Computed values

mercury indium sulfide (P2<sub>1</sub>/m, #11), (001) face by r2SCAN+rVV10 => surface energy 0.14 J m-2
LaRh<sub>2</sub>Si<sub>2</sub> (I4/mmm, #139), (105) face by r2SCAN meta-GGA => surface energy 1.49 J m-2
LiAlS2 (P3m1), (0001) surface by r2SCAN+rVV10 (remark: may be polar) => surface energy 0.25 J m-2
half-Heusler NiZnSb, (331) face, without spin polarization by DFT (PBE) => surface energy 0.87 J m-2
LiPt<sub>3</sub>B (P-62m, #189), (10-10) face by r2SCAN meta-GGA => surface energy 1.37 J m-2
PtIrCl<sub>8</sub> (C222, #21), (110) face by r2SCAN+rVV10 (remark: may be polar) => surface energy 0.36 J m-2
BaCu2 (Fd-3m), (110) surface by DFT (PBE) => surface energy 0.14 J m-2
LaBN<sub>2</sub> (Cmc2<sub>1</sub>, #36), (130) face by r2SCAN+rVV10 => surface energy 1.45 J m-2
Zr<sub>3</sub>Ni<sub>2</sub> (Cmmm, #65), (041) face, without spin polarization by r2SCAN meta-GGA => surface energy 1.79 J m-2
CsPd<sub>4</sub>Sb<sub>4</sub> (P2/m, #10), (001) face, a different cut by r2SCAN+rVV10 => surface energy 0.25 J m-2
Ra<sub>2</sub>RuH<sub>6</sub> (Fm-3m, #225), (331) face by r2SCAN+rVV10 => surface energy 0.65 J m-2
Pt<sub>3</sub>P<sub>2</sub> (R-3m, #166), (02-21) face by r2SCAN meta-GGA (remark: perhaps lowered by a distortion) => surface energy 0.76 J m-2
Cu<sub>3</sub>Ga<sub>4</sub>Al (R-3m, #166), (10-14) face by r2SCAN meta-GGA => surface energy 0.96 J m-2
AcMgSi (P6<sub>3</sub>/mmc, #194), (0001) face by r2SCAN meta-GGA => surface energy 0.80 J m-2
AuCd-type MoPt, (101) face by DFT (PBE) => surface energy 2.66 J m-2
silver subfluoride (Ag2F) (P-3m1), (01-12) surface by r2SCAN+rVV10 => surface energy 0.94 J m-2
LaTa6Ru3 (P4/mmm), (001) surface by r2SCAN meta-GGA => surface energy 0.69 J m-2
Y2ON (P4/mmm), (110) surface by r2SCAN meta-GGA => surface energy 1.15 J m-2
Lu<sub>3</sub>Ir (Pnma, #62), (011) face by r2SCAN meta-GGA => surface energy 1.30 J m-2
BeW<sub>2</sub>S<sub>7</sub> (C2, #5), (100) face by r2SCAN+rVV10 => surface energy 0.29 J m-2
Li<sub>3</sub>Pd<sub>2</sub>H<sub>3</sub> (I4/mmm, #139), (001) face by r2SCAN meta-GGA => surface energy 0.34 J m-2
CaGaSiH (P3m1, #156), (10-10) face by r2SCAN+rVV10 => surface energy 1.03 J m-2
marcasite-type RuAs2 (Pnnm), (110) surface by r2SCAN+rVV10 => surface energy 1.84 J m-2
(010) orthorhombic cesium lutetium arsenide Cs3LuAs2 surface (Pccm, #49) by r2SCAN+rVV10 => surface energy 0.24 J m-2
CsAg<sub>3</sub>MgTe<sub>3</sub> (Pmm2, #25), (001) face by r2SCAN+rVV10 => surface energy 0.35 J m-2
Sc<sub>2</sub>Hf<sub>9</sub>N<sub>12</sub> (R-3m, #166), (0001) face by r2SCAN meta-GGA => surface energy 0.20 J m-2
Li<sub>2</sub>BaLaGe<sub>3</sub> (Cmcm, #63), (021) face by DFT (PBE) => surface energy 0.71 J m-2
BeWN<sub>2</sub> (P6<sub>3</sub>mc, #186), (10-12) face by r2SCAN meta-GGA (remark: may be polar) => surface energy 2.96 J m-2
NaHf<sub>4</sub>Os<sub>3</sub>Au<sub>2</sub> (P4/mmm, #123), (001) face, a different cut by r2SCAN meta-GGA => surface energy 0.76 J m-2
KZnSb (P6<sub>3</sub>/mmc, #194), (0001) face, a different cut by DFT (PBE) (remark: may be polar) => surface energy 0.56 J m-2
Pt<sub>2</sub>PdGa (P4/mmm, #123), (110) face by r2SCAN meta-GGA => surface energy 1.70 J m-2
CsPa<sub>2</sub>As<sub>3</sub> (P-3m1, #164), (0001) face by DFT (PBE) => surface energy 0.32 J m-2